We ran r2SCAN+rVV10 on the band of the Si-H stretch of SiH bonded to three Si (one mode per cell) at the reacting site after the step SiH3CH3(g) → SiH2CH3* + H* (at neighbouring atoms of two dimers in one row (bare Si and bare Ge)) on clean Si(001)-2×1 (2.4 nm² cell) (remark: not checked against measurements; the product may have lower forms) and found that its IR intensity per cell with the field normal to the surface is 11 km/mol.
When the band of the torsion of OH bonded to Hf (mixed with the motion of the slab's own bonds; one mode per cell) at the reacting site before the step O-H* + Si(nPr)Cl3 → O-Si(nPr)Cl2* + HCl on hydroxylated monoclinic HfO2(-111), with 2.3 terminal OH and 2.3 bridging OH per nm² (1.3 nm² cell) is calculated with DFT-PBEsol (remark: not checked against measurements; less sure, as it couples to atoms that were held; rough, from few k-points), the sum of the two in-plane components of the infrared intensity per cell is 200 km/mol.
When the band of the bend of OH bonded to Al and Si (one mode per cell) at the reacting site before the step Al-O-H* + Hf(NMe2)4 → Al-O-Hf(NMe2)3* + HNMe2 (earlier: AlMe3 monomer binds at O-H and loses Me as CH4, then H2O replaces the grafted group's Me with OH, releasing CH4 (twice)) on α-cristobalite SiO2(101) with 4.9 single silanols per nm² (1.6 nm² cell) is calculated with r2SCAN+rVV10 (remark: not checked against measurements), the IR intensity per cell with the field normal to the surface is 210 km/mol.
When the band of the Hf-N stretch of NH2 bonded to Hf (mixed with the rock of CH3 bonded to N; 2 modes per cell) at the reacting site before the step N-Hf(NH2)(NMe2)2* + NH3 → N-Hf(NH2)2(NMe2)* + HNMe2 (earlier: Hf(NMe2)4 binds at N-H and loses NMe2 as HNMe2, then NH3 replaces the grafted group's NMe2 with NH2, releasing HNMe2) on NH2/NH-terminated β-Si3N4(0001) (6.0 NH2 nm⁻², 6.0 NH nm⁻²) (1.5 nm² per periodic cell) is calculated with DFT-PBEsol (remark: not checked against measurements; less sure, as it couples to atoms that were held; rough, from few k-points), the sum of the two in-plane components of the infrared intensity per cell is 99 km/mol.
When the band of the Ru-Ti stretch of Ti bonded to three Cl and Ru (mixed with the Ti-Cl stretch of Cl bonded to two Ru and Ti; one mode per cell) at the reacting site after the step TiCl4 → TiCl3* + Cl* on bare Ru(0001) (1.0 nm² cell) is calculated with DFT-PBEsol (remark: not checked against measurements; the product may have lower forms), the IR intensity per cell with the field normal to the surface is 0.1 km/mol.
We ran DFT-PBEsol on the band of the Ga-O stretch of OH bonded to Ga (the lower in wavenumber of 2 such; one mode per cell) at the reacting site before the step O-H* + SiMe3(NMe2) → O-SiMe3* + HNMe2 on amorphous InGaZnO4 with 6.9 OH per nm² (1.2 nm² cell) (remark: not checked against measurements; one small patch, and a learned potential made the glass; rough, from few k-points) and found that its sum of the two in-plane components of the infrared intensity per cell is 0.5 km/mol.
We ran DFT-PBEsol on the band of the C-H stretch of CH3 bonded to Mo and Si (the lower in wavenumber of 2 such; 2 modes per cell) at the reacting site before the step Cl* + SiMe3* → SiMe3Cl (earlier: SiMe3Cl dissociates at its bond to Cl) on bare (110)-oriented Mo (1.1 nm² per periodic cell) (remark: not checked against measurements) and found that its IR intensity per cell with the field normal to the surface is 0.7 km/mol.
We ran DFT-PBEsol on the band of the symmetric Mo-O stretch of O bonded to Mo (one mode per cell) at the reacting site after the step O-H* + MoO2Cl2 → O-MoO2Cl* + HCl on AlN(10-10) fully covered with Al–OH and N–H groups (one adsorbate per top-layer Al or N) (0.9 nm² per periodic cell) (remark: not checked against measurements; the product may have lower forms) and found that its IR intensity per cell with the field normal to the surface is 0.8 km/mol.